Computed values

Formula	Symmetry	Theory	Result
tetragonal Ca2MgSn2	P4/mbm, no. 127	r2SCAN meta-GGA	states at Fermi level with spin-orbit coupling 0.33 per eV per atom
tetragonal La2Pt3AlGe4	P-4m2, no. 115	r2SCAN meta-GGA	plasma frequency 4.49 eV; rms Fermi velocity 6.73 ×10⁵ m/s; resistivity times mean free path 17.6 ×10⁻¹⁶ Ω m²; lowest plasma frequency 3.04 eV; highest plasma frequency 5.06 eV; resistivity times mean free path along best axis 14.3 ×10⁻¹⁶ Ω m²